DFT results

Task: estimate the MACE-MPA-0 (machine-learned potential) result for Ba4PtTeI2 in P2/m.
Answer: E_form -1.41 eV atom⁻¹